crystal; symmetry; system; functional; remark; result
beta-gallium oxide; -; Tc on the Ga site, most stable geometry for each charge state; r²SCAN; not checked against measurements; "E(+2/+1) - E_VBM 0.30 eV; d(ET − EV)/dp, +2/+1 level 3 meV/GPa; shift per unit pressure of the (+2/+1) trap depth measured from the conduction band edge, EC − ET 42 meV/GPa"
O2 group replacing one S atom in a suspended 1T-SnS2 monolayer; -; -; r²SCAN+rVV10 + spin-orbit coupling; "one charge is never the lowest in HSE06 (negative U); such values missed their lab check"; "E(+2/+1) - E_VBM 0.20 eV; E_CBM - E(+2/+1) 1.76 eV; position of the +2/+1 defect transition level relative to E_vac -6.91 eV; E(+1/0) - E_VBM 0.02 eV; E_CBM - E(+1/0) 1.94 eV; position of the +1/0 defect transition level relative to E_vac -7.09 eV"
GeSi3; P-4m2; B_Si, an ordered alloy, on the 1c site with 4 Si neighbours at a mean 2.36 Å; r²SCAN with HSE06 band edges + a hydrogenic model with r²SCAN's band mass; this method missed its lab check; "E(0/-1) - E_VBM 0.03 eV; E_CBM - E(0/-1) 0.90 eV"
Zr on S's site in free-standing monolayer 1T-ZrS2; -; -; rev-vdW-DF2; "a carrier spreads over the cell; the same atoms are lower as another defect; such values missed their lab check"; "E(+1/0) - E_VBM 0.80 eV; E_CBM - E(+1/0) 0.34 eV; position of the +1/0 defect transition level relative to E_vac -5.79 eV; E(0/-1) - E_VBM 1.38 eV; E_CBM - E(0/-1) -0.25 eV; position of the 0/-1 defect transition level relative to E_vac -5.21 eV"
ferroelectric TaLiO3; -; P_O; r²SCAN with HSE06 band edges; "the host's gap is unsure; this method missed its lab check"; "E(+5/+3) - E_VBM 3.08 eV; E_CBM - E(+5/+3) 2.36 eV; E(+3/-1) - E_VBM 3.94 eV; E_CBM - E(+3/-1) 1.49 eV"
beta-Si3N4; -; Re_Si, in its lowest form at each charge; DD-r²SCAN; not checked against measurements; "E(+1/0) - E_VBM 2.75 eV; d(ET − EV)/dp, +1/0 level 4 meV/GPa; shift per unit pressure of the (+1/0) trap depth measured from the conduction band edge, EC − ET 10 meV/GPa"
an extra La atom in amorphous Si3N4; -; mean over cells' lowest sites; r²SCAN+rVV10 on r²SCAN geometries; "not checked against measurements; a learned potential made the glass; the guest binds to a flaw of the glass in some cells; charge or spin leaves the guest in some cells"; E(+1/0) - E_VBM 2.53 eV
4H-SiC; -; Be_C, on the 2a site with 4 Si neighbours at a mean 1.89 Å; HSE; "a charge may not be stable; the host's gap may be too narrow"; "E(+4/+3) - E_VBM 0.75 eV; E_CBM - E(+4/+3) 2.39 eV; E(+3/+2) - E_VBM 0.86 eV; E_CBM - E(+3/+2) 2.28 eV"
W-site Ta paired with a neighbouring Se vacancy in free-standing ML 2H-WSe2; -; -; dielectric-dependent range-separated hybrid r²SCAN; "depends on the cell's size; a charge is only barely stable; such values missed their lab check"; "E(+1/0) - E_VBM 0.03 eV; E_CBM - E(+1/0) 2.55 eV; position of the +1/0 defect transition level relative to E_vac -5.74 eV"
extra H atom on the surface of free-standing puckered monolayer SnS; -; -; r²SCAN+rVV10; such values missed their lab check; "E(+1/-1) - E_VBM 0.99 eV; E_CBM - E(+1/-1) 0.88 eV; position of the +1/-1 defect transition level relative to E_vac -3.96 eV"
rutile SnO2; -; La_Sn; DD-RSH-CAM; "less sure for a partly filled d or f shell; a lower state may be missing; the host's gap may be too wide; this method missed its lab check"; "E(0/-1) - E_VBM 1.81 eV; E_CBM - E(0/-1) 2.34 eV"
Co adatom defect in free-standing monolayer h-BN; -; -; r²SCAN+rVV10; such values missed their lab check; "E(+1/0) - E_VBM 1.15 eV; position of the +1/0 defect transition level relative to E_vac -4.89 eV; E(0/-1) - E_VBM 4.43 eV; position of the 0/-1 defect transition level relative to E_vac -1.61 eV"
sinoite (Si2N2O); -; Ni_Si, in its lowest form at each charge; DD-r²SCAN; "the spin is unsure; not checked against measurements"; "E(0/-1) - E_VBM 1.94 eV; d(ET − EV)/dp, 0/-1 level 13 meV/GPa; shift per unit pressure of the (0/-1) trap depth measured from the conduction band edge, EC − ET 51 meV/GPa"
ZrHfO4; Cmmm; P_i; DD-RSH-CAM; "a lower state may be missing; this method missed its lab check"; "E(+3/-1) - E_VBM 4.73 eV; E_CBM - E(+3/-1) 1.72 eV; E(-1/-3) - E_VBM 4.91 eV; E_CBM - E(-1/-3) 1.54 eV"
Al7GaN8; Cm; Ni_Ga, an ordered alloy; HSE; "less sure for a partly filled d or f shell; the host's gap may be too narrow; this method missed its lab check"; "E(+1/0) - E_VBM 0.14 eV; E_CBM - E(+1/0) 5.09 eV; E(0/-1) - E_VBM 2.16 eV; E_CBM - E(0/-1) 3.07 eV; E(-1/-2) - E_VBM 4.81 eV; E_CBM - E(-1/-2) 0.42 eV"
diamond cubic Si; Fd-3m; interstitial C next to interstitial H, net spin 1 μB at charge 0 and 0 μB at charge -1; HISS; this method missed its lab check; "E(0/-1) - E_VBM 1.40 eV; E_CBM - E(0/-1) 0.02 eV"
cubic BAs; -; Si_i; r²SCAN with HSE06 band edges; a lower state may be missing; "E(+2/0) - E_VBM 0.96 eV; E_CBM - E(+2/0) 0.87 eV; E(0/-1) - E_VBM 1.51 eV; E_CBM - E(0/-1) 0.32 eV"
an extra Mg atom in hydrogenated amorphous silicon, with 10% H; -; mean over cells' lowest sites; PBEsol on r²SCAN geometries; "not checked against measurements; a learned potential made the glass"; E(+2/0) - E_VBM 0.11 eV
C; Fd-3m; vanadium on a lattice site, in its lowest form at each charge; HSE; -; "E(0/-1) - E_VBM 3.02 eV; d(ET − EV)/dp, 0/-1 level 3 meV/GPa; shift per unit pressure of the (0/-1) trap depth measured from the conduction band edge, EC − ET 2 meV/GPa"
monoclinic HfO2; P2_1/c; Ru_i, net spin 1 μB at charge -1 and 0 μB at charge -2; HISS; "one charge is never the lowest (negative U); this method missed its lab check"; "E(-1/-2) - E_VBM 5.63 eV; E_CBM - E(-1/-2) 0.95 eV"
H_i (intralayer) in free-standing monolayer 1T-PtSe2; -; -; HSE; such values missed their lab check; "E(0/-1) - E_VBM 1.37 eV; E_CBM - E(0/-1) 0.61 eV; position of the 0/-1 defect transition level relative to E_vac -4.76 eV"
In on Mo's site in free-standing monolayer 2H-MoTe2; -; -; r²SCAN+rVV10; such values missed their lab check; "E(-1/-2) - E_VBM 1.30 eV; E_CBM - E(-1/-2) -0.13 eV; position of the -1/-2 defect transition level relative to E_vac -3.78 eV"
GaInZnO4; R3m; Re_Ga; DD-RSH-CAM; "spin-orbit coupling matters here, and is left out; less sure for a partly filled d or f shell; the host's gap may be too wide"; "E(+1/0) - E_VBM 3.73 eV; E_CBM - E(+1/0) 0.73 eV"
monoclinic ZrO2; P2_1/c; F_i, net spin 2 μB at charge +1 and 1 μB at charge 0, in a metastable form at charge +1; DD-r²SCAN; "the same atoms are lower as another defect; the host itself traps this carrier about as well"; "E(+1/0) - E_VBM 0.66 eV; E_CBM - E(+1/0) 5.35 eV"
anatase TiO2; -; Li_Ti; HSE; the host's gap is unsure; "E(+2/+1) - E_VBM 0.79 eV; E_CBM - E(+2/+1) 2.89 eV; E(+1/0) - E_VBM 1.23 eV; E_CBM - E(+1/0) 2.45 eV"
cristobalite-like GeSe2; I-42d; Fe_Ge; DD-RSH-CAM; "less sure for a partly filled d or f shell; this method missed its lab check"; "E(0/-1) - E_VBM 0.47 eV; E_CBM - E(0/-1) 2.40 eV; E(-1/-2) - E_VBM 1.93 eV; E_CBM - E(-1/-2) 0.94 eV"
α-TeO2; P4_12_12; P_O; HSE; "the host's gap may be too narrow; not checked against measurements"; "E(+4/+2) - E_VBM 2.23 eV; E_CBM - E(+4/+2) 1.98 eV"
a vacancy of Ga in free-standing monolayer GaSe; -; -; r²SCAN+rVV10; such values missed their lab check; "E(-1/-2) - E_VBM 2.91 eV; E_CBM - E(-1/-2) -0.32 eV; position of the -1/-2 defect transition level relative to E_vac -3.17 eV"
gallium atom replacing tin in a free-standing 1T-SnSe2 monolayer; -; -; r²SCAN+rVV10 + spin-orbit coupling; "one charge is never the lowest in HSE06 (negative U); such values missed their lab check"; "E(+1/0) - E_VBM 0.46 eV; E_CBM - E(+1/0) 0.62 eV; position of the +1/0 defect transition level relative to E_vac -5.84 eV; E(0/-1) - E_VBM 0.37 eV; E_CBM - E(0/-1) 0.70 eV; position of the 0/-1 defect transition level relative to E_vac -5.92 eV"
O-site vacancy in a freestanding two-dimensional BiOCl monolayer; -; -; rev-vdW-DF2; "one charge is never the lowest in HSE06 (negative U); such values missed their lab check"; "E(+2/+1) - E_VBM 1.96 eV; E_CBM - E(+2/+1) 0.79 eV; position of the +2/+1 defect transition level relative to E_vac -5.70 eV; E(+1/0) - E_VBM 1.71 eV; E_CBM - E(+1/0) 1.04 eV; position of the +1/0 defect transition level relative to E_vac -5.95 eV"
In4AsP3; P-43m; interstitial Ta, an ordered alloy; r²SCAN+rVV10 with HSE06 band edges; "a lower state may be missing; spin-orbit coupling matters here, and is left out; less sure for a partly filled d or f shell"; "E(+2/+1) - E_VBM 1.01 eV; E_CBM - E(+2/+1) 0.14 eV"
wurtzite ZnO; P6_3mc; Si_Zn–V_Zn complex, in its lowest form at each charge; DD-r²SCAN; not checked against measurements; "E(+1/0) - E_VBM 1.04 eV; d(ET − EV)/dp, +1/0 level -18 meV/GPa; shift per unit pressure of the (+1/0) trap depth measured from the conduction band edge, EC − ET 34 meV/GPa"